First-principles data

formula; system; method; remark; result
interface-adjacent O vacancy in the SiO₂/4H-SiC(112̄0) heterostructure; 0.0 Å into the amorphous SiO2 from interface 1, total charge 0, reaction: Si-Si + H2O → Si-OH + H-Si; HISS; "one path at one site in one model; an end point may not be fully relaxed; may include a change elsewhere in the stack; the path dips below its start; not checked against measurements"; "activation barrier in the forward direction 1.34 eV; E_FS − E_IS -0.49 eV"
an N dangling bond (backed by three Ga) near the interface of Si3N4 on the polar faces of GaN; 1.0 Å into the GaN from interface 2, the N face, (000-1), of GaN against Si3N4, total charge +1, reaction: N-H + H on an anion → bare N + H2; hybrid DFT (HSE06); "one path at one site in one model; the bonds that change differ from those named; the H2 is bound to the site; a doubtful saddle; no saddle lies above both ends; more than one step, with one saddle converged; the path dips below its start; a lower spin state wasn't relaxed; not checked against measurements"; activation barrier in the forward direction 4.67 eV
As dangling bond backed by one As atom, one Ga atom and one In atom near the Al₂O₃ interface with the As-terminated (001) face of In₀.₅Ga₀.₅As; 1.4 Å into the In0.5Ga0.5As from interface 2, the lower As-terminated (001) face of In0.5Ga0.5As against Al2O3, total charge 0, reaction: As-H → bare As + H on a nearby anion; DFT (r2SCAN); "one path at one site in one model; not checked against measurements"; "activation barrier in the forward direction 0.63 eV; reverse energy barrier 0.10 eV; E_FS − E_IS 0.53 eV"
O vacancy in the vicinity of the a-InGaZnO₄/a-SiO₂ interface (model no. 2); 5.4 Å into the amorphous SiO2 from interface 1, total charge 0, reaction: Si-Si + HF → Si-F + H-Si; hybrid DFT (HSE06); "one path at one site in one model; not checked against measurements"; "activation barrier in the forward direction 2.10 eV; reverse energy barrier 2.82 eV; E_FS − E_IS -0.73 eV"
DB_Si (Ge2Si back-bond configuration) near the Si₀.₇₅Ge₀.₂₅(001)/SiO₂/HfO₂ interface (Si₀.₇₅Ge₀.₂₅ at the in-plane lattice constant of Si); 0.6 Å into the Si0.75Ge0.25 from interface 4, the lower (001) face of Si0.75Ge0.25 against SiO2, total charge 0, reaction: Si• + NH3 → Si-NH2 + H; hybrid DFT (HSE06); "one path at one site in one model; the bonds that change differ from those named; the released atom ends up bonded, not free; not checked against measurements"; "activation barrier in the forward direction 1.36 eV; reverse energy barrier 0.50 eV; E_FS − E_IS 0.86 eV"
Si DB with three Si nearest neighbours near the interface of Si(001)/SiO₂/HfO₂; 0.6 Å into the Si from interface 4, the lower (001) face of Si against SiO2, total charge 0, reaction: Si• + NH3 → Si-NH2 + H; hybrid DFT (HSE06); "one path at one site in one model; the bonds that change differ from those named; the released atom ends up bonded, not free; not checked against measurements"; activation barrier in the forward direction 1.49 eV
an O vacancy near the interface of SiO2 on Si(001) (model 2); 5.0 Å into the amorphous SiO2 from interface 1, total charge 0, reaction: Si-Si + H2O → Si-OH + H-Si; HISS; "one path at one site in one model; may include a change elsewhere in the stack; not checked against measurements"; "activation barrier in the forward direction 1.38 eV; reverse energy barrier 3.38 eV; E_FS − E_IS -1.99 eV"
vacant O site near the boundary between non-crystalline HfO₂ and non-crystalline InGaZn₄O₇; 0.2 Å into the amorphous HfO2 from interface 1, total charge 0, reaction: the O vacancy + H2 → 2 H on its cations; HISS; "one path at one site in one model; more than one step, with one saddle converged; not checked against measurements"; "activation barrier in the forward direction 0.48 eV; reverse energy barrier 2.23 eV"
threefold-coordinated Si with a dangling bond and three Si neighbours near the interface of SiO₂ with Si₀.₇₅Ge₀.₂₅(001) pseudomorphically strained to Si; 0.8 Å into the Si0.75Ge0.25 from interface 2, total charge 0, reaction: Si• + HF → Si-F + H; r2SCAN+rVV10; "one path at one site in one model; the released atom ends up bonded, not free; not checked against measurements"; activation barrier in the forward direction 1.04 eV
vacant O site near the boundary between non-crystalline Al₂O₃ and non-crystalline InGa₃Zn₂O₈; 1.7 Å into the amorphous InGa3Zn2O8 from interface 2, total charge +2, reaction: H in the O vacancy + H on a nearby anion → the vacancy + H2; HISS; "one path at one site in one model; an end point may not be fully relaxed; may include a change elsewhere in the stack; the reactants have a lower arrangement; not checked against measurements"; "activation barrier in the forward direction 0.07 eV; E_FS − E_IS -0.90 eV"
dangling bond on an Al atom bonded to three N, near Si₃N₄/polar-Al₀.₂₅Ga₀.₇₅N interfaces; 0.7 Å into the Al0.25Ga0.75N from interface 1, the metal face, (0001), of Al0.25Ga0.75N against Si3N4, total charge 0, reaction: Al• + H2 → Al-H + H; hybrid DFT (HSE06); "one path at one site in one model; the H2 is bound to the site; the released atom ends up bonded, not free; not checked against measurements"; "activation barrier in the forward direction 0.55 eV; reverse energy barrier 1.34 eV; E_FS − E_IS -0.80 eV"